First-principles data

* Ta3AlC2 MAX phase, (0001)-plane biaxial strain: +2%: TPSS calculated band gap 0.00 eV